OH-terminated α-cristobalite SiO2(101), 4.9 single SiOH/nm², reaction O-SiMe3* + Ti(OiPr)4 → O-Ti(OiPr)3* + SiMe3(OiPr) (inhibitor's displacement; following O-H* + SiMe3(NMe2) → O-SiMe3* + HNMe2; the grafted Si is bonded to one O of the surface), 1.63 nm² surface cell by ωB97M-V//r²SCAN+rVV10 (remark: not checked against measurements) → adsorption energy before reaction (negative if bound) -1.49 eV, reaction energy (from the separated reactants to the separated products) -0.54 eV, reaction energy (from the separated reactants to the separated products, at the best site found) -0.74 eV, reaction energy (from the separated reactants to the adsorbed products, before desorption) -0.95 eV, desorption energy of the gaseous product 0.41 eV
β-Si3N4(0001) with 6.0 surface NH2 and 6.0 surface NH species per square nanometre, reaction N-H* + Fe(iPr-amd)2 → N-Fe(iPr-amd)* + HiPr-amd (first ligand exchange; iPr-amd = N,N'-diisopropylacetamidinato), 1.50 nm² surface cell by ωB97M-V//r²SCAN+rVV10 (remark: not checked against measurements) → adsorption energy before reaction (negative if bound) -1.06 eV, reaction energy (from the separated reactants to the separated products) 0.20 eV, reaction energy (from the separated reactants to the separated products, at the best site found) -0.19 eV, reaction energy (from the separated reactants to the adsorbed products, before desorption) -0.81 eV, desorption energy of the gaseous product 1.00 eV
(111)-oriented germanium in which every top surface atom carries one H atom, etch step (*Ge)GeCl3 + HF(g) → *GeH + GeCl3F(g) (HF breaking the last Ge-Ge back bond), 1.25 nm² surface cell by HSE06-D3(BJ)//r²SCAN+rVV10 with a ωB97M-V cluster correction (remark: not checked against measurements) → adsorption energy before reaction (negative if bound) -0.22 eV, reaction energy (from the separated reactants to the separated products) 0.61 eV, reaction energy (from the separated reactants to the adsorbed products, before desorption) 0.28 eV, desorption energy of the gaseous product 0.33 eV
Si(100)-(2×1), with one H on each dimer atom, reaction Si-H* + SiH3(NiPr2) → Si-NiPr2* + SiH4 (ligand's swap with surface hydrogen), 1.18 nm² cell by HSE06-D3(BJ)//r²SCAN+rVV10 with a ωB97M-V cluster correction (remark: not checked against measurements) → adsorption energy before reaction (negative if bound) -0.55 eV, reaction energy (from the separated reactants to the separated products) 0.32 eV, reaction energy (from the separated reactants to the adsorbed products, before desorption) 0.05 eV, desorption energy of the gaseous product 0.26 eV